DFT results

formula & symmetry & system & functional & remark & result \\
\hline
2H-SiC & - & Au substitutional on Si, substitution level 1/36 & DFT (LDA) & doubtful: the moment doesn't fit the electron count, so bands are partly filled on this k-mesh & total spin moment per cell 1.193 μB; highest spin moment of any atom 0.246 μB \\
Hf$_5$GaSb$_3$ & P6$_3$/mcm & Sn substitutional on Sb, substitution level 1/12 & MS0 & - & near-Fermi-level density of states (DOS, window half-width ≈ 0.4 eV) 0.402 states/eV per atom \\
CrPt$_6$Ga & P4/mmm & neutral Cr-on-Ga antisite defect, 32-atom supercell & DFT-r2SCAN & - & average displacement of first-nearest-neighbor atoms away from the defect site -0.004 angstrom; largest displacement magnitude among host-lattice atoms 0.016 angstrom \\
In2PSb & P3m1 & Si substituting for P, 1 in 9 & DFT-HSE06 & - & near-Fermi-level density of states (DOS, window half-width ≈ 0.4 eV) 0.123 states/eV per atom \\